First-principles data

Compound; Symmetry; Functional; Result
Hf5PdSb3; P63/mcm; r²SCAN; "Bader volume averaged over Hf sites 16.0 Å^3; Bader volume averaged over Pd sites 21.0 Å^3; Bader volume averaged over Sb sites 27.9 Å^3"
Pr3NbO4Cl6; No. 176; r²SCAN; "Bader volume averaged over Pr sites 18.0 Å^3; Bader volume averaged over Nb sites 9.9 Å^3; Bader volume averaged over O sites 13.5 Å^3; Bader volume averaged over Cl sites 26.8 Å^3"
PrB2C2; No. 127; r²SCAN; "Bader volume averaged over Pr sites 18.6 Å^3; Bader volume averaged over B sites 3.8 Å^3; Bader volume averaged over C sites 15.2 Å^3"
NpIClF; No. 160; r2SCAN+rVV10; "Bader volume averaged over Np sites 19.8 Å^3; Bader volume averaged over I sites 43.9 Å^3; Bader volume averaged over Cl sites 30.8 Å^3; Bader volume averaged over F sites 11.5 Å^3"
Y4AuGe8; No. 25; r²SCAN; "Bader volume averaged over Y sites 15.8 Å^3; Bader volume averaged over Au sites 24.0 Å^3; Bader volume averaged over Ge sites 23.4 Å^3"
CaZn6; Pnma; r²SCAN; "Bader volume averaged over Ca sites 13.5 Å^3; Bader volume averaged over Zn sites 16.8 Å^3"
MoO3; No. 129; r²SCAN; "Bader volume averaged over Mo sites 9.0 Å^3; Bader volume averaged over O sites 15.2 Å^3"
K2TcI2Cl4; No. 12; r2SCAN+rVV10; "Bader volume averaged over K sites 22.1 Å^3; Bader volume averaged over Tc sites 13.5 Å^3; Bader volume averaged over I sites 45.1 Å^3; Bader volume averaged over Cl sites 31.2 Å^3"